Calculations on W₃Te₄S₂ (P1) with r2SCAN+rVV10 (remark: doubtful) yield a conduction-band effective mass of 0.74 mₑ.
Calculations on HfCdAu₂Se₂Te₂ (Fmm2) with DFT (PBEsol) yield a conduction-band effective mass of 0.73 mₑ.
With r2SCAN meta-GGA, we obtain for PbCdSr₄P₂As₂ (Pm) (remark: doubtful) a conduction-band effective mass of 0.89 mₑ.
With EV93, we obtain for AlZn₂CuTe₄ (I4̄2m) a conduction-band effective mass of 0.14 mₑ.